Calculated properties

Within HSE03, the (010) surface of Ge2STe (space group Cm) (4.0 Å film) is found to have a calculated minimum vertical band gap of 1.704 eV.
Within LDA, a neutral tin antisite on the silicon site (SnSi) (site 1 of 3) in Sn₂Si₅Ge₇ (space group No. 44) (28-atom supercell, referenced to the pure elements) (remark: doubtful: it includes the strain energy of another functional's geometry) is found to have a defect formation energy of -0.02 eV.